Calculated properties

| Crystal | System | Method | Remark | ¹⁷O C_Q [MHz] |
|---|---|---|---|---|
| amorphous InGaZnO_x (In/Ga/Zn molar ratio 10/1/1) | O atom (bonded to 3 In; to 3 In and 1 Zn without the defect; 2.74 Å from the defect) at an O vacancy holding one H (charge -1; as H on metal; the missing O was bonded to 3 In; nearest metals In at 1.8 Å, In at 2.2 Å, In at 2.2 Å, In at 2.9 Å and In at 3.6 Å) | HSE06 on r2SCAN geometries | such values missed their lab check; a learned potential made the glass; it may ionize in a larger cell; metals trap two of the electrons, and in HSE06 such forms are almost never as stable as charge +1 | 3.37 |